Computed values

When a neutral S interstitial in In6Se3S2 (space group C2/m) (33-atom cell, from the pure elements) is calculated with MS0 (remark: doubtful: it includes the strain energy of another functional's geometry), the formation enthalpy is -0.14 eV. We ran r2SCAN+SOC on Rh_Pt^{0} in MoPtRh (space group I4mm) (27-atom supercell, elemental reference states) (remark: doubtful: it includes the strain energy of another functional's geometry) and found that its formation enthalpy is 0.20 eV. When Ga_As^{0} in AsGa4N3 (space group Pm) (32-atom supercell, elemental reference states) is calculated with PET-OMAD-S (machine-learned potential), the formation enthalpy is 0.51 eV. When V_Zn^{0} (site 3 of 8) in SeTe7Zn8 (space group P3m1) (48-atom supercell, elemental reference states) is calculated with r²SCAN, the formation enthalpy is 2.79 eV. When V_Bi^{0} in AuBi2Pt (space group R-3m) (28-atom supercell, elemental reference states) is calculated with MS1 (remark: doubtful: it includes the strain energy of another functional's geometry), the formation enthalpy is 1.69 eV. We ran r2SCAN+D4 on a neutral As interstitial in In2GaAs3 (space group P21) (24-atom cell, from the pure elements) (remark: doubtful: it includes the strain energy of another functional's geometry) and found that its formation enthalpy is 2.39 eV. When Ar_i^{0} in Mg15Sb (space group P-6m2) (Sb-rich case, periodic cell with 48 atoms) is calculated with r²SCAN, the formation enthalpy is 4.63 eV. When V_Pt^{0} (site 2 of 2) in Pt4RhTa5 (space group P4/mmm) (40-atom supercell, elemental reference states) is calculated with PBEsol, the formation enthalpy is 3.78 eV. When Cs_K^{0} in Cs4CuKO2Se (space group P4/mmm) (36-atom supercell, elemental reference states) is calculated with r2SCAN+D3(BJ), the formation enthalpy is 0.05 eV. We ran BEEF-vdW on V_W^{0} (11-fold site) in BW3 (space group Cmcm) (B-rich case, periodic cell with 24 atoms) (remark: doubtful: it includes the strain energy of another functional's geometry) and found that its formation enthalpy is 2.76 eV. We ran PET-MAD-S 1.6 (machine-learned potential) on V_Au^{0} in Au2IrSc (space group P4/mmm) (32-atom supercell, elemental reference states) and found that its formation enthalpy is 1.49 eV. When Si_Sc^{0} in V-phase AlSc2Si2 (30-atom supercell, elemental reference states) is calculated with mBEEF (remark: doubtful: it includes the strain energy of another functional's geometry), the formation enthalpy is 3.93 eV. We ran r2SCAN+D3(BJ)-ATM on P_i^{0} in P4Sr (space group P2_1/c) (P-rich case, periodic cell with 30 atoms) (remark: doubtful: it includes the strain energy of another functional's geometry) and found that its formation enthalpy is 1.03 eV. We ran r2SCAN+SOC on Ga_Sn^{0} in Al3Ba5Ga2Sn (space group P-6m2) (44-atom supercell, elemental reference states) (remark: doubtful: it includes the strain energy of another functional's geometry) and found that its formation enthalpy is 1.48 eV. When Sn_i^{0} in AgBiSn (space group F-43m) (24-atom supercell, elemental reference states) is calculated with SCAN (remark: doubtful: it includes the strain energy of another functional's geometry), the formation enthalpy is 1.32 eV. We ran r²SCAN on Ir_Ga^{0} (13-fold site) in Ga4IrRh2Sr (space group R-3m) (32-atom supercell, elemental reference states) and found that its formation enthalpy is 2.15 eV. We ran LDA on a neutral Pd-on-Pt antisite (site 1 of 4) in Pt9Pd2Au (space group P4/mmm) (24-atom cell, from the pure elements) (remark: doubtful: it includes the strain energy of another functional's geometry) and found that its formation enthalpy is -0.19 eV. When V_Ge^{0} (site 6 of 6) in Ge7Si2Sn3 (space group C2) (36-atom supercell, elemental reference states) is calculated with HSE06 (remark: doubtful: it includes the strain energy of another functional's geometry), the formation enthalpy is 3.15 eV. When V_P^{0} (9-fold site) in MgMn6P4 (space group P-6m2) (33-atom supercell, elemental reference states) is calculated with PBEsol, the formation enthalpy is 4.19 eV. We ran PBEsol on F_i^{0} in Br5Cs2Tl3 (space group C2/m) (30-atom supercell, elemental reference states) and found that its formation enthalpy is -1.60 eV. We ran r²SCAN on Se_Ag^{0} in AgS2SeY4 (space group P2/m) (32-atom supercell, elemental reference states) and found that its formation enthalpy is -4.02 eV. We ran HSE06 on C_Si^{0} (site 2 of 2) in C8MoSi7 (space group I-4m2) (32-atom supercell, elemental reference states) (remark: doubtful: it includes the strain energy of another functional's geometry) and found that its formation enthalpy is 4.72 eV. When V_O^{0} (site 3 of 3) in O6Ti2Zr (space group C2) (36-atom supercell, elemental reference states) is calculated with r²SCAN (remark: doubtful: it includes the strain energy of another functional's geometry), the formation enthalpy is 6.29 eV. When a neutral H interstitial in Zr5Ge3 (space group Fmmm) (32-atom cell, Ge-rich) is calculated with PBEsol, the formation enthalpy is -1.24 eV.